amorphous InGaZnO4, In atom (with a share of the trapped electrons; neighbours O at 2.17, 2.18, 2.22 and 2.25 Å; nearest metal In at 2.94 Å; 3.19 Å from the defect) at interstitial H (charge -1; as a hydroxyl; nearest metals Zn at 2.2 Å, Ga at 2.2 Å, Ga at 2.6 Å, Zn at 2.8 Å and In at 3.1 Å) by HSE06 on r2SCAN geometries (remark: such values missed their lab check, which had only other elements; a learned potential made the glass; metals trap two of the electrons, and in HSE06 such forms are almost never as stable as charge +1; includes a lasting rearrangement of the glass) → C_Q (e²qQ/h) of ¹¹⁵In 252 MHz, quadrupole asymmetry parameter η 0.42
Cu (space group Fm-3m, no. 225), pair of hydrogen interstitials, supercell of 108 sites, d(H–H) = 5.07 Å, no host neighbors in common, CN(H–Cu) = 6 each by PBEsol on rescaled r2SCAN geometries (remark: not checked against measurements) → binding energy (positive for attraction) -0.014 eV